First-principles data

* Li2ZrMoO6 (R3): HSE06@PBE calculated electronic band gap 4.46 eV
* Ti2Sn (P63/mmc), -0.5% biaxial strain in the (0001) plane: PBE calculated electronic band gap 0.00 eV
* Hf3ZrO8 (P-4m2, No. 115): WC calculated electronic band gap 4.31 eV
* PbCu2 (I4/mmm, No. 139): r2SCAN calculated electronic band gap 0.00 eV
* zirconium(IV) telluride (ZrTe2) (P-3m1, No. 164), (0001) in-plane biaxial strain of +3%: rev-vdW-DF2 calculated electronic band gap 0.00 eV
* MnP-type FeP (Pnma), +3% biaxial strain in the (001) plane: PBEsol calculated electronic band gap 0.00 eV
* h-boron nitride (P6_3/mmc, No. 194), uniaxial strain ε = -2.4% along [11-20]: GFN1-xTB (tight binding) calculated electronic band gap 3.43 eV; vs experimental value: unstrained BN (hexagonal, P63/mmc): band gap 5.9 eV
* Na2RuO3 (C2/m, No. 12): LDA calculated electronic band gap 0.00 eV